First-principles data

We ran r²SCAN on HSE06 geometries on a defect pair of substitutional Ga on the Al site and the Cu interstitial (Ga_Al–Cuᵢ) in α-Al₂O₃ (R3̄c, No. 167) (charge +2, spin 1/2, about C1 symmetry, nucleus: Cu with 6 O at 1.90 to 2.04 Å and 2 Al at 2.24 to 2.25 Å, part of the defect and with the most spin) (remark: transition-metal guests' couplings missed their lab check; much of the isotropic part may be the PAW potential's error; the orbital term is left out, and may be large) and found that its ⁶³Cu isotropic hyperfine constant is -205 MHz. When a defect pair of substitutional Cu on the Zn site and an O vacancy (Cu_Zn–V_O) in B4 OZn (charge 0, spin 1/2, about Cs symmetry, nucleus: Cu with 3 O at 1.91 to 1.95 Å, part of the defect and with the most spin) is calculated with PBEsol on HSE06 geometries (remark: transition-metal guests' couplings missed their lab check; this charge is never the stable one; not a gapped ground state in this method; much of the isotropic part may be the PAW potential's error; the orbital term is left out, and may be large), the ⁶³Cu isotropic hyperfine constant is -134 MHz. We ran DD-PBE0 on HSE06 geometries on Cu on Hf's site in HfSiO4 (I41/amd) (charge +1, spin 2, about C1 symmetry, nucleus: Cu with 5 O at 1.93 to 2.06 Å, part of the defect and with the most spin) (remark: transition-metal guests' couplings missed their lab check; a lower, rearranged state exists; much of the isotropic part may be the PAW potential's error; the orbital term is left out, and may be large) and found that its ⁶³Cu isotropic hyperfine constant is -142 MHz. When substitutional Cu on the Ge site (Cu_Ge) in tetragonal GeO₂ (charge 0, spin 3/2, about Cs symmetry, nucleus: Cu with 6 O at 1.90 to 1.98 Å, part of the defect and with the most spin) is calculated with r²SCAN on HSE06 geometries (remark: transition-metal guests' couplings missed their lab check; much of the isotropic part may be the PAW potential's error; the orbital term is left out, and may be large), the ⁶³Cu isotropic hyperfine constant is -167 MHz.